CrFe3Te4 (space group P-43m, #215)
functional: PBEsol+DMFT
largest long-lived d-shell local moment in the paramagnetic state: 2.147 μB
highest instantaneous on-site magnetic moment of the d electrons: 2.576 μB

Fe2Ni7 (space group P-62m, #189), -1.2% biaxial strain parallel to (10-10)
functional: PBEsol+DMFT
largest long-lived d-shell local moment in the paramagnetic state: 2.379 μB
highest instantaneous on-site magnetic moment of the d electrons: 2.667 μB

Fe2CoPd (space group I4/mmm, #139)
functional: PBEsol+DMFT
largest long-lived d-shell local moment in the paramagnetic state: 2.294 μB
highest instantaneous on-site magnetic moment of the d electrons: 2.629 μB

CrAu3 (space group I4/mmm, #139)
functional: PBEsol+DMFT
largest long-lived d-shell local moment in the paramagnetic state: 4.385 μB
highest instantaneous on-site magnetic moment of the d electrons: 4.461 μB

Ni3Ag2Cu2 (space group I4mm)
functional: PBEsol+DMFT
largest long-lived d-shell local moment in the paramagnetic state: 0.342 μB
highest instantaneous on-site magnetic moment of the d electrons: 1.011 μB
mass enhancement m*/m: 2.209

MnIrBi3 (space group Cmmm)
functional: PBEsol+DMFT
largest long-lived d-shell local moment in the paramagnetic state: 3.973 μB
highest instantaneous on-site magnetic moment of the d electrons: 4.053 μB

Fe5Co2Ni (space group I4/mmm, #139), -1% biaxial strain parallel to (001)
functional: PBEsol+DMFT
largest long-lived d-shell local moment in the paramagnetic state: 2.320 μB
highest instantaneous on-site magnetic moment of the d electrons: 2.625 μB

Mn3Co4Ga (space group P4/mmm)
functional: PBEsol+DMFT
largest long-lived d-shell local moment in the paramagnetic state: 3.345 μB
highest instantaneous on-site magnetic moment of the d electrons: 3.546 μB